Formula & Symmetry & Functional & Elastic stiffness constant C$_{33}$ [GPa] & Elastic stiffness constant C$_{44}$ [GPa] & Poisson's ratio from the Hill-averaged bulk and shear moduli & Polycrystalline P-wave velocity [km/s] & S-wave velocity of the polycrystalline material [km/s] & Debye temperature from elastic constants [K] \\
\hline
Nb$_2$ZnAl$_3$ & P6$_3$/mmc & DFT (PBEsol) & 306.9 & 99.75 & 0.217 & 6.983 & 4.199 & 557.8 \\